Simulation summary

[GGA-PBEsol] W2RuFe3 (space group No. 40): total magnetic moment per atom = 0.4 μB/atom